According to HSE, InGeSb2 [R-3m] has a lowest optical phonon at the zone centre (negative if imaginary) of 80.28 cm⁻¹.
At the MACE-MPA-0 (machine-learned potential) level, Hf4NiZn [Cmmm] shows a lowest optical phonon at the zone centre (negative if imaginary) of -53.85 cm⁻¹.
At the r²SCAN level, GaAl3Sb3As [Pmm2] shows a lowest optical phonon at the zone centre (negative if imaginary) of 64.92 cm⁻¹.
According to MACE-MPA-0 (machine-learned potential), Ga4In2PSb5 [P3m1] (-2.4% biaxial strain in the (11-20) plane) has a lowest optical phonon at the zone centre (negative if imaginary) of 24.55 cm⁻¹.
According to PET-MAD-S 1.6 (machine-learned potential), Mg4TiAg [P4/mmm] has a lowest optical phonon at the zone centre (negative if imaginary) of 84.14 cm⁻¹.
According to PET-OMat-S (machine-learned potential), AgTi4 [I4/mmm] (on the lattice of AgAl4) has a lowest optical phonon at the zone centre (negative if imaginary) of 102.1 cm⁻¹.
At the HSE level, SrPtWO6 [P312] shows a lowest optical phonon at the zone centre (negative if imaginary) of 100.1 cm⁻¹.
At the r2SCAN+D3(BJ) level, orthorhombic SiS2 (+3% uniaxial strain along [100]) shows a lowest optical phonon at the zone centre (negative if imaginary) of 74.91 cm⁻¹.